DFT results

elementary step Al(N(CH3)2)F* → N(CH3)2* + AlF* over IrAl(110) (Al/Ir-terminated) / optB88-vdW//rev-vdW-DF2 (remark: this method puts whole depositions too far uphill) / Δ_rE for separately adsorbed species: 0.58 eV
ring cleavage of surface-bound cyclo[C(CCH)CCCHCH] to give the open-chain species CHCC(C)CHCHC* on Ir(211) / rev-vdW-DF2 (remark: not checked against measurements) / Δ_rE for separately adsorbed species: -0.39 eV
the reaction N(CH3)2* + NH3* → HN(CH3)2* + NH2* on Mo/N-terminated β-Mo2N(001) / optB88-vdW//rev-vdW-DF2 (remark: not checked against measurements; the program warned about an electronic state) / Δ_rE for separately adsorbed species: -0.20 eV
amorphous Hf2Si2O5N2, reaction Si-N + HF → Si-F + H-N of one molecule with one Si-N bond, at one 1.7 Å bond picked as typical, with the attacked Si bonded to 2 O and 2 N, and the leaving N to 3 Si at angles of 122° and 123° to the bond / r2SCAN on r2SCAN+rVV10 geometries (remark: the same calculation in r2SCAN+rVV10 missed its lab check on reaction energies; a learned potential made the glass; the search is unsure in glasses with a metal; the attacked bond doesn't fully break) / overall reaction energy from the free gas molecule and guest-free glass to the product (negative if downhill): -0.12 eV
*CH2NH2 → *CHNH2 + *H on Al3Ti(110) (Al-terminated) / r2SCAN+rVV10//rev-vdW-DF2 (remark: not checked against measurements) / Δ_rE for separately adsorbed species: 0.77 eV
CHCOH(ads) → COH(ads) + CH(ads) on Rh(111) / optB88-vdW//rev-vdW-DF2 (remark: not checked against measurements) / Δ_rE for separately adsorbed species: -0.51 eV
SiBrN(CH3)2* → N(CH3)2* + SiBr* on hex. MoSi2(10-11) (Si-term.) / rev-vdW-DF2 (remark: not checked against measurements) / Δ_rE for separately adsorbed species: -0.02 eV
reaction Ta((CH3)3CN)(N(CH3)2)2(NH)* → Ta((CH3)3CN)(N(CH3)2)2N* + H* on N-terminated ε-TaN(10-11) / r2SCAN+rVV10//rev-vdW-DF2 (remark: this method puts whole depositions too far uphill) / Δ_rE for separately adsorbed species: -0.90 eV
decomposition H2O* → OH* + H* over Si-terminated IrSi(011), indexed with b < a < c / r2SCAN+rVV10//rev-vdW-DF2 (remark: not checked against measurements) / Δ_rE for separately adsorbed species: -1.04 eV
reaction Al(CH3)2(Cp)* → Al(CH3)(Cp)* + CH3* on Al-terminated RuAl(100) / rev-vdW-DF2 (remark: this method puts whole depositions too far uphill) / Δ_rE for separately adsorbed species: 0.14 eV
the reaction Al(N(CH3)2)F2* → AlF2* + N(CH3)2* on Al/Rh-terminated RhAl(110) / rev-vdW-DF2 (remark: this method puts whole depositions too far uphill) / Δ_rE for separately adsorbed species: 0.41 eV
the reaction AlH3I* → AlH3* + I* on Al-terminated Al3Ta(110) / optB88-vdW//rev-vdW-DF2 (remark: this method puts whole depositions too far uphill) / Δ_rE for separately adsorbed species: -0.15 eV